| crystal | symmetry | functional | remark | E_f [eV/atom] |
|---|---|---|---|---|
| monoclinic Cu2Au2Ag | C2/m, #12 | r2SCAN | - | 0.0 |
| orthorhombic CdSiPAs | I2_12_12_1, #24 | WC | doubtful: it includes the strain energy of another functional's geometry | -0.1 |
| rhombohedral B2Al2P3Sb | R3m, #160 | PBEsol | - | -0.1 |
| tetragonal MoK2OF5 | I4mm, #107 | r2SCAN | - | -2.9 |
| orthorhombic MoVN | Imma, #74 | HSE06 | - | -0.6 |
| Ba2CaTaO6 | C2/m | HSE06 | - | -2.8 |
| HfFeGa5 | P4/mmm | TM | - | -0.4 |
| orthorhombic AuRb4I3 | Cmmm, #65 | PBEsol | - | -1.2 |